Simulation summary

With r2SCAN+rVV10//rev-vdW-DF2, we obtain for Cl transfer from adsorbed SiClI to the Ni/Si-terminated NiSi(010) surface (unit cell with b < a < c) to give SiI* and Cl* (remark: not checked against measurements) a surface reaction energy ΔE, each adsorbate in its own cell of -0.17 eV.